Computed values

ZrSe3 in P2_1/m, Ni_{Se} center (site 2 of 3), 1 out of 24 | r2SCAN meta-GGA (remark: doubtful: it includes the strain energy of another functional's geometry) | substitutional energy 1.0 eV
Cu2GaAl3 in P-4m2, V_{Al}^0 center (site 2 of 3), simulation box of 48 atoms | r2SCAN meta-GGA | average nearest-neighbor outward relaxation at the defect site -0.001 Å | largest host-atom relaxation distance 0.031 Å
TaMoS3Te in Pm, V_{Ta}^0 center (4-fold site), 24-atom simulation cell, with respect to the elemental phases | SevenNet-l3i5 (machine-learned potential) (remark: doubtful: it includes the strain energy of another functional's geometry) | E_f 3.5 eV
In4PAs2Sb in I-4, N_{As} center (site 2 of 2), 1 out of 8 | r2SCAN meta-GGA | length of lattice vector a 6.112 Å | length of lattice vector c 12.13 Å | ⟨d⟩ from the doped site to its 4 NNs 2.270 Å | volume change per atom -3.457 %
LiScI4 in C2/m, Te_{I} center (next to 1 Li and 2 Sc), 1 out of 24 | r²SCAN+D3(BJ) | computed largest energy gap near the Fermi level 0.866 eV | computed energy separation between the highest filled and lowest empty states 0.753 eV
KRhTe2 in R3m, (11-20) facet, t_film = 6.1 Å | r2SCAN meta-GGA | electron affinity 3.3 eV
BeSnPAs in Cc, Al_{Be} center, 1 out of 8 | HSE06 hybrid DFT (remark: doubtful: it includes the strain energy of another functional's geometry) | substitutional energy 0.6 eV
ZrVCu2Ge4 in P4mm | r2SCAN meta-GGA | density of states within about 0.4 eV of the Fermi energy 0.302 states/eV per atom
WAlO4 in Cmmm | HSE06 hybrid DFT | density of states within about 0.4 eV of the Fermi energy 0.064 states/eV per atom
CaCoNi2Ga4 in R-3m | r²SCAN+rVV10 | density of states within about 0.2 eV of the Fermi energy 0.500 states/eV per atom
Zn2In2S5, V_{Zn}^0 center (site 1 of 2) in a sheet, 36-atom simulation cell, with respect to the elemental phases | r2SCAN meta-GGA (remark: doubtful: the cell, or its vacuum, may be too small for this result) | E_f 2.6 eV
PtAgBi2O6 in R3, H_{i}^0 center, simulation box of 30 atoms | DFT (PBEsol) | largest host-atom relaxation distance 0.482 Å